1. Al2O3 in R-3c, corundum-type structure, in tension along [2-1-13], other stresses relaxed: DFT (r2SCAN) shortest interatomic distance d(Al–O) at the highest stress for pairs that were neighbours before straining 1.83 Å, d_max(Al–O) at peak stress over pairs that are neighbors at zero strain 2.33 Å